First-principles data

ZnGa3ON3 in P1
functional: r2SCAN+rVV10
bulk modulus B: 184 GPa

Ti4SiC2 in Cmcm
functional: DFT (r2SCAN)
bulk modulus B: 189 GPa

Cs4Mg3Cl10 in Cmce
functional: r2SCAN+rVV10
bulk modulus B: 22 GPa

NiPtO2 in R-3m
functional: DFT (r2SCAN)
bulk modulus B: 225 GPa

Sc3TlB in Pm-3m
functional: r2SCAN+rVV10
bulk modulus B: 84 GPa

SrHfO3 in Pnma
functional: DFT (r2SCAN)
bulk modulus B: 167 GPa

Bi3Pt3O11 in Pn-3
functional: DFT (r2SCAN)
bulk modulus B: 161 GPa

Y12Ni6Bi in Im-3
functional: DFT (r2SCAN)
bulk modulus B: 59 GPa

KBaAsO4 in Pnma
functional: r2SCAN+rVV10
bulk modulus B: 57 GPa

CrAl31Bi16Sb16 in C2
functional: r2SCAN+rVV10
bulk modulus B: 51 GPa

PtGe in P63/mmc
functional: DFT (r2SCAN)
bulk modulus B: 167 GPa

Hg5SeS4 in R3m
functional: r2SCAN+rVV10
bulk modulus B: 60 GPa

In4Sb3P in Pmm2
functional: r2SCAN+rVV10
bulk modulus B: 50 GPa

LaCeN2 in R-3m
functional: DFT (r2SCAN)
bulk modulus B: 120 GPa

Mg2ZnTe3 in Cmc21
functional: r2SCAN+rVV10
bulk modulus B: 42 GPa

LaRh2B2N in I4/mmm
functional: DFT (r2SCAN)
bulk modulus B: 210 GPa

LaRhGe2 in Cmcm
functional: DFT (r2SCAN)
bulk modulus B: 107 GPa

Li2V2Si5O13 in P-1
functional: DFT (r2SCAN)
bulk modulus B: 87 GPa

AgIrS2 in P21/m
functional: r2SCAN+rVV10
bulk modulus B: 113 GPa

Sc7Pd2Te2 in Imm2
functional: DFT (r2SCAN)
bulk modulus B: 78 GPa

Ti63Al in Fmm2
functional: DFT (r2SCAN)
bulk modulus B: 118 GPa

BaSc2O2 in I4/mmm
functional: r2SCAN+rVV10
bulk modulus B: 40 GPa

CsCl-type LiAg
functional: DFT (r2SCAN)
bulk modulus B: 48 GPa

HfCoGe in Pnma
functional: DFT (r2SCAN)
bulk modulus B: 164 GPa

PbMgF4 in Cmc21
functional: r2SCAN+rVV10
bulk modulus B: 74 GPa

La13Ga2 in P-1
functional: DFT (r2SCAN)
bulk modulus B: 23 GPa

In2AlSb3 in I-4m2
functional: DFT (r2SCAN)
bulk modulus B: 48 GPa

TiIn in P4/mmm
functional: DFT (r2SCAN)
bulk modulus B: 94 GPa

SrPd3Cu2 in P6/mmm
functional: r2SCAN+rVV10
bulk modulus B: 120 GPa

LaPtIn in P-62m
functional: DFT (r2SCAN)
bulk modulus B: 94 GPa

Ca2CdAs2 in Cm
functional: r2SCAN+rVV10
bulk modulus B: 52 GPa

La2Zr2N3 in C2/m
functional: DFT (r2SCAN)
bulk modulus B: 126 GPa